Within HSE06, Sc4Ir7Ge6 [Im-3m] is found to have a density of states within about 0.4 eV of the Fermi level of 0.311 states/eV per atom.
The (10-11) surface of YAlSi2 [P-3m1] (16.9 Å film) was studied in r²SCAN+SOC, where its density of states within about 0.2 eV of the Fermi level equals 0.296 states/eV per atom.
Mn2PtCu [F222] was studied in PBEsol+DMFT (remark: not the ground state), where its largest lasting moment of a d shell in the paramagnet equals 3.777 μB and its largest instantaneous moment of a d shell equals 3.893 μB.
BaCu2GaS4 [I-42m] was studied in PBEsol, where its volume equals 20 Å³ per atom.
The (110) facet of LaY4As5 [C2/m] (slab thickness = 7.8 Å) was studied in BLYP, where its ionization potential equals 3.4 eV.
A neutral O vacancy (site 2 of 2) in Ca5VO6 [C2/m] (36-atom cell, from the pure elements) was studied in HSE06 (remark: not the ground state; doubtful: it includes the strain energy of another functional's geometry), where its formation energy equals 6.6 eV.
A neutral vacant Np site in NpN [Fm-3m] (32-atom simulation cell, N-rich chemical potentials) was studied in OFR2 (remark: doubtful: it includes the strain energy of another functional's geometry), where its formation energy equals 0.8 eV.
The (100) facet of NaNpCO5 [Pmn21] (slab thickness = 4.9 Å) was studied in r2SCAN, where its theoretical band gap equals 1.7 eV.